With r2SCAN on HSE06 geometries, we obtain for the aluminum–vacancy complex (Al_Si–Va_Si) in diamond cubic silicon [Fd-3m] (charge -1, spin 1, about D3d symmetry, nucleus: Si with 4 Si at 2.34 to 2.36 Å, 2.35 Å from the atom with the most spin, mean of 12 alike) (remark: the ground state is unsure) a Voronoi spin population of the atom of 0.019 electrons.

With B2GP-PLYP-D3(BJ)//ωB97X-D3(BJ), we obtain for the gas-phase ion-pair formation e⁻ + AlBr3(OMe2) → AlBr2(OMe2)⁺ + Br⁻ + e⁻ (remark: not checked against measurements) a thermochemical threshold Eth(0 K) of 7.07 eV.

Calculations on C2H2 adsorbed on Ru(10-11) with rev-vdW-DF2 yield a minimum bond length from adsorbed-species carbon to surface ruthenium of 2.12 Å, an intra-adsorbate C–H bond length of 1.10 Å and a carbon–carbon bond length in the adsorbate of 1.44 Å.

Calculations on an O atom (neighbours In at 2.01 Å (which has 5 O), In at 2.12 Å (4 O), In at 2.15 Å (6 O); 3.02 Å from the defect) at an O vacancy (charge 0; the missing O was bonded to 3 In and 1 Ga; nearest metals In at 1.8 Å, Ga at 1.9 Å, In at 2.6 Å, In at 3.4 Å and In at 3.6 Å) in a-In–Ga–Zn–O with cation ratio In:Ga:Zn = 2:1:1 with LAK on r2SCAN geometries (remark: such values missed their lab check; a learned potential made the glass) yield a nuclear quadrupole coupling constant C_Q of ¹⁷O of 4.05 MHz and an asymmetry parameter of the nuclear quadrupole interaction of 0.41.

With ωB97M-V//ωB97X-D3(BJ), we obtain for the gas-phase dissociative ionization e⁻ + MoO2Cl(NH2) → MoO2Cl⁺ + NH2 + 2 e⁻ (remark: not checked against measurements) a thermochemical threshold Eth(0 K) of 13.29 eV.

With r2SCAN + SOC, we obtain for L12 Pt3Ag [Pm-3m] (r2SCAN structure) an average Fermi velocity of 4.67 ×10⁵ m/s.

Calculations on the reaction Mo(cyclo[CCHCHCHCHCH])(CO)3* → Mo(CO)3* + cyclo[CCHCHCHCHCH]* on Mo(110) with rev-vdW-DF2 (remark: this method puts whole depositions too far uphill) yield an energy of reaction with all species adsorbed separately of -0.40 eV.

With PBEsol, we obtain for the band of the Si-O stretch of O bonded to Hf and Si (mixed with the symmetric Hf-O stretch of O bonded to Hf and Si; motion of the slab's own bonds; the higher in wavenumber of 2 such; one mode per cell) at the reacting site before the step O-H* + (O)2HfCl2* → (O)3HfCl* + HCl (earlier: HfCl4 binds at O-H and loses Cl as HCl, then the grafted group loses Cl as HCl to another O-H) on amorphous SiO2 with 4.1 OH per nm² (1.5 nm² cell) (remark: not checked against measurements; one small patch, and a learned potential made the glass) an infrared intensity per cell for polarization perpendicular to the surface of 400 km/mol.